Compound	Symmetry	System	Method	Remark	Result
α-Al2O3	R-3c	interstitial Cu, charge +1, no free-carrier scattering, 1e20 defects/cm³	PBEsol (partly with r2SCAN force constants) + T-matrix and Boltzmann transport	the same calculation in r2SCAN missed its lab check on dopants that give free carriers; the defect's scattering is probably a little low; rough, as an atom is too loosely held to be harmonic	mean phonon scattering rate at 2 THz due solely to defect-induced IFC changes 15 ns⁻¹; mean phonon scattering rate at 3 THz due solely to defect-induced IFC changes 10 ns⁻¹; mean phonon scattering rate at 4 THz due solely to defect-induced IFC changes 24 ns⁻¹; mean phonon scattering rate at 6 THz due solely to defect-induced IFC changes 81 ns⁻¹; mean phonon scattering rate at 8 THz due solely to defect-induced IFC changes 130 ns⁻¹; mean phonon scattering rate at 12 THz due solely to defect-induced IFC changes 160 ns⁻¹
3C-carborundum	-	Mo-on-C substitution (Mo_C), q = +2, Mo relaxed off-site, no electron–phonon scattering, defect density 1e20 cm⁻³	r2SCAN + T-matrix and Boltzmann transport	this method missed its lab check on dopants that give free carriers; the defect's scattering is probably a little low	mean phonon scattering rate at 2 THz due solely to defect-induced IFC changes 0.42 ns⁻¹; mean phonon scattering rate at 3 THz due solely to defect-induced IFC changes 2.9 ns⁻¹; mean phonon scattering rate at 4 THz due solely to defect-induced IFC changes 19 ns⁻¹; mean phonon scattering rate at 6 THz due solely to defect-induced IFC changes 180 ns⁻¹; mean phonon scattering rate at 8 THz due solely to defect-induced IFC changes 160 ns⁻¹; mean phonon scattering rate at 12 THz due solely to defect-induced IFC changes 130 ns⁻¹
β-gallium sesquioxide	-	Co-on-Ga substitution (Co_Ga), octahedral Ga site, neutral charge state, defect concentration 1 × 10²⁰ cm⁻³	HSE06 (partly with r2SCAN force constants) + T-matrix and Boltzmann transport	the same calculation in r2SCAN missed its lab check	mean phonon scattering rate at 1.5 THz due solely to defect-induced IFC changes 0.33 ns⁻¹; mean phonon scattering rate at 2 THz due solely to defect-induced IFC changes 1.2 ns⁻¹; mean phonon scattering rate at 3 THz due solely to defect-induced IFC changes 4.5 ns⁻¹; mean phonon scattering rate at 4 THz due solely to defect-induced IFC changes 22 ns⁻¹; mean phonon scattering rate at 6 THz due solely to defect-induced IFC changes 47 ns⁻¹
carbon (C)	Fd-3m	substitutional O dopant (O_C), charge state -1, 1 unpaired electron, free-carrier scattering neglected, defect concentration 1 × 10²⁰ cm⁻³	HSE06 (partly with r2SCAN force constants) + T-matrix and Boltzmann transport	the same calculation in r2SCAN missed its lab check on dopants that give free carriers; leaves out scattering by the defect's spin or reorientation; rough, as its spin state depends on the k-points	mean phonon scattering rate at 4 THz due solely to defect-induced IFC changes 0.41 ns⁻¹; mean phonon scattering rate at 6 THz due solely to defect-induced IFC changes 2.5 ns⁻¹; mean phonon scattering rate at 8 THz due solely to defect-induced IFC changes 12 ns⁻¹; mean phonon scattering rate at 12 THz due solely to defect-induced IFC changes 170 ns⁻¹; mean phonon scattering rate at 16 THz due solely to defect-induced IFC changes 150 ns⁻¹; mean phonon scattering rate at 24 THz due solely to defect-induced IFC changes 110 ns⁻¹
rutile SnO2	P42/mnm	Nb on Sn's site, charge +1, no free-carrier scattering, 1e20 defects/cm³	r2SCAN + T-matrix and Boltzmann transport	this method missed its lab check on dopants that give free carriers; the defect's scattering is probably a little low; the change in the bonds probably reaches beyond the atoms calculated	mean phonon scattering rate at 1.5 THz due solely to defect-induced IFC changes 0.41 ns⁻¹; mean phonon scattering rate at 2 THz due solely to defect-induced IFC changes 4.1 ns⁻¹; mean phonon scattering rate at 3 THz due solely to defect-induced IFC changes 35 ns⁻¹; mean phonon scattering rate at 4 THz due solely to defect-induced IFC changes 35 ns⁻¹; mean phonon scattering rate at 6 THz due solely to defect-induced IFC changes 22 ns⁻¹; mean phonon scattering rate at 8 THz due solely to defect-induced IFC changes 66 ns⁻¹
w-aluminium nitride	-	Re-on-Al substitution (Re_Al), q = +2, S = 2/2, without phonon–carrier scattering, n_def = 1×10²⁰ cm⁻³	r2SCAN + T-matrix and Boltzmann transport	this method missed its lab check on dopants that give free carriers; the defect's scattering is probably a little low; leaves out scattering by the defect's spin or reorientation	mean phonon scattering rate at 2 THz due solely to defect-induced IFC changes 0.58 ns⁻¹; mean phonon scattering rate at 3 THz due solely to defect-induced IFC changes 3.8 ns⁻¹; mean phonon scattering rate at 4 THz due solely to defect-induced IFC changes 20 ns⁻¹; mean phonon scattering rate at 6 THz due solely to defect-induced IFC changes 72 ns⁻¹; mean phonon scattering rate at 8 THz due solely to defect-induced IFC changes 81 ns⁻¹; mean phonon scattering rate at 12 THz due solely to defect-induced IFC changes 76 ns⁻¹
β-trisilicon tetranitride	P6₃/m	In-on-Si substitution (In_Si), charge state -3, off-site In (interstitial–vacancy-like), free-carrier scattering neglected, defect concentration 1×10²⁰ cm⁻³	r2SCAN + T-matrix and Boltzmann transport	this method missed its lab check on dopants that give free carriers; the defect's scattering is probably a little low; this method makes the pure crystal's conductivity far too high	mean phonon scattering rate at 2 THz due solely to defect-induced IFC changes 0.91 ns⁻¹; mean phonon scattering rate at 3 THz due solely to defect-induced IFC changes 15 ns⁻¹; mean phonon scattering rate at 4 THz due solely to defect-induced IFC changes 24 ns⁻¹; mean phonon scattering rate at 6 THz due solely to defect-induced IFC changes 160 ns⁻¹; mean phonon scattering rate at 8 THz due solely to defect-induced IFC changes 200 ns⁻¹; mean phonon scattering rate at 12 THz due solely to defect-induced IFC changes 210 ns⁻¹
zinc-blende GaP	F-43m	C on P's site, charge -1, no free-carrier scattering, 1e20 defects/cm³	PBEsol (partly with r2SCAN force constants) + T-matrix and Boltzmann transport	the same calculation in r2SCAN missed its lab check on dopants that give free carriers; the defect's scattering is probably a little low	mean phonon scattering rate at 0.5 THz due solely to defect-induced IFC changes 0.0013 ns⁻¹; mean phonon scattering rate at 1 THz due solely to defect-induced IFC changes 0.035 ns⁻¹; mean phonon scattering rate at 1.5 THz due solely to defect-induced IFC changes 0.31 ns⁻¹; mean phonon scattering rate at 2 THz due solely to defect-induced IFC changes 2.4 ns⁻¹; mean phonon scattering rate at 3 THz due solely to defect-induced IFC changes 40 ns⁻¹